According to vdW-DF3-opt2, ordered Sn<sub>0.375</sub>Ge<sub>0.0625</sub>Si<sub>0.5625</sub> (Cm) has a calculated HOMO-LUMO gap of 0.000 eV.
According to HISS, a neutral missing O atom (3-fold site) in BiTaO<sub>4</sub> (Pnc2) (supercell size: 24 atoms) has a calculated HOMO-LUMO gap of 2.385 eV.
At the DFT (PBEsol) level, CaMgHg2Al2 (C2/m) shows a DOS near E<sub>F</sub> (about ±0.4 eV) of 0.371 states/eV per atom.
According to MACE-MPA-0 (machine-learned potential), Zn3Ga5 (R-3m) has an elastic constant C<sub>44</sub> of 15.13 GPa, a Hill-averaged Poisson ratio of 0.426, a speed of sound (longitudinal, polycrystalline) of 3.113 km s⁻¹, a transverse elastic wave velocity in the polycrystal of 1.119 km s⁻¹ and a Debye temperature from elastic constants of 145.3 K.
According to DFT-LDA, the (001) facet of orthorhombic FeB<sub>4</sub> (film 9.0 angstroms in thickness) has a work function Φ of 5.6 eV.
At the r2SCAN+SOC level, the (001) surface of Ba3In2Ge4 (C2/m) (17.4 Å film) shows a DOS near E<sub>F</sub> (about ±0.2 eV) of 0.170 states/eV per atom.
According to DFT-LDA, Sb at the Cd position (site 2 of 2) in MgCd<sub>2</sub>Hg<sub>2</sub>Te<sub>5</sub> (Cm) (1 in every 6 substituted) has a calculated HOMO-LUMO gap of 0.000 eV.
According to HSE06 hybrid DFT, a (001) film of TiRh (~8 Å thick) has a calculated E<sub>gap</sub> of 0.0 eV.
According to DFT (PBEsol), the (110) facet of W<sub>4</sub>Rh<sub>5</sub>Zn (P4/mmm) (film 7.8 angstroms in thickness) (remark: doubtful) has a DOS near E<sub>F</sub> (about ±0.2 eV) of 0.974 states/eV per atom.
At the DFT (PBEsol) level, Br at the S position (site 3 of 3) in a sheet of N<sub>2</sub>S<sub>3</sub>Cl<sub>2</sub> (1 in every 15 substituted) (remark: doubtful) shows an ionization potential (IP) of 5.6 eV.
According to DFT-LDA, a sheet of LuSbI<sub>6</sub> (C2) (1-layer) has an electron affinity of 3.8 eV.
At the rev-vdW-DF2 level, a (110) film of MoO2 (about 10 Å thick, with S for the outermost O) shows a calculated E<sub>gap</sub> of 0.0 eV.
At the N12 level, La<sub>2</sub>InSi<sub>2</sub> (P4/mbm) shows a DOS near E<sub>F</sub> (about ±0.4 eV) of 0.518 states/eV per atom.
According to HSE06 hybrid DFT, CoRhPtAl<sub>4</sub> (C2/m) has a cell volume per atom of 14 Å³ per atom.
According to HSE06+D3(BJ), Br substituting for S (site 1 of 2) in 4Hb-TaS2 (P63/mmc) (1 in 24) has an energy of substitution of 0.4 eV.
According to r2SCAN meta-GGA, the (101) surface of Fe2Pt3Ni (P4/mmm) (10.4 Å film) has a magnetic moment per atom of 1.4 μB per atom.
At the rVV10 level, Se at the S position (site 3 of 4) in Nb<sub>2</sub>MoReS<sub>8</sub> (Imm2) (1 in every 16 substituted) (remark: doubtful: the average over energy may be far from the value at the Fermi level itself, and can even change the other way) shows a DOS near E<sub>F</sub> (about ±0.4 eV) of 0.537 states/eV per atom.
According to DFT (PBEsol), S at the N position in Ti<sub>3</sub>GeN<sub>2</sub> (P6<sub>3</sub>/mmc) (1 in every 16 substituted) has a DOS near E<sub>F</sub> (about ±0.4 eV) of 0.464 states/eV per atom.
At the r2SCAN+rVV10 level, VNiGa (I4mm) shows a calculated E<sub>gap</sub> of 0.0 eV.
At the HSE06+D3 level, a sheet of ScOI (C2/m) (2 monolayers) shows a mean NN distance of 2.406 angstrom, a thickness t measured between outermost atomic centres of 16.36 angstrom and an average layer spacing d<sub>avg</sub> of 9.914 angstrom.
According to HSE06+D3(BJ), HfTiSe<sub>3</sub>Te (Pm) has a DOS near E<sub>F</sub> (about ±0.4 eV) of 0.134 states/eV per atom.
At the mTASK level, a neutral Se-on-Te antisite defect (site 4 of 6) in a sheet of Bi<sub>5</sub>SbSe<sub>3</sub>Te<sub>6</sub> (supercell size: 30 atoms) shows a calculated maximum gap around the Fermi energy of 1.456 eV and a calculated HOMO-LUMO gap of 1.456 eV.
According to HSE06 hybrid DFT, a neutral missing Ni atom (next to 6 Cu, 2 Ni and 4 Sn) in Ni<sub>3</sub>Cu<sub>3</sub>Sn<sub>2</sub> (Pmmm) (32-atom cell, chemical potentials of the pure elements) (remark: doubtful: it includes the strain energy of another functional's geometry) has a ΔE<sub>f</sub> of 0.7 eV.
According to HSE06 hybrid DFT, the (100) facet of TiNi<sub>3</sub>Al<sub>4</sub> (I4/mmm) (film 3.9 angstroms in thickness) has a calculated E<sub>gap</sub> of 0.0 eV.